{"compound": "zinc-blende aluminum antimonide", "system": "tungsten atom occupying an aluminum lattice site", "method": "r²SCAN+rVV10", "d_min(W–Sb), q = +1 [Å]": 2.68, "tungsten displacement from the lattice site in the +1 charge state [Å]": 0.08, "d_min(W–Sb), q = 0 [Å]": 2.68, "tungsten displacement from the lattice site in the 0 charge state [Å]": 0.07}
{"compound": "gallium antimonide-I", "system": "tungsten atom occupying a gallium lattice site", "method": "HSE", "d_min(W–Sb), q = +1 [Å]": 2.66, "tungsten displacement from the lattice site in the +1 charge state [Å]": 0.11, "d_min(W–Sb), q = 0 [Å]": 2.65, "tungsten displacement from the lattice site in the 0 charge state [Å]": 0.07, "d_min(W–Sb), q = -1 [Å]": 2.59, "tungsten displacement from the lattice site in the -1 charge state [Å]": 0.02}